Simulation summary

3C-silicon carbide (F-43m), Co on the Si site, charge state q = 0, spin S = 1/2 by r2SCAN (remark: rough, as its spin state depends on the k-points; rough, as a distortion around the defect is nearly unstable) -> on-site force constant of Co along the softest direction 18.4 eV/Å², Co self-force constant in the principal direction of intermediate stiffness 18.4 eV/Å², on-site force constant of Co along the stiffest direction 18.7 eV/Å²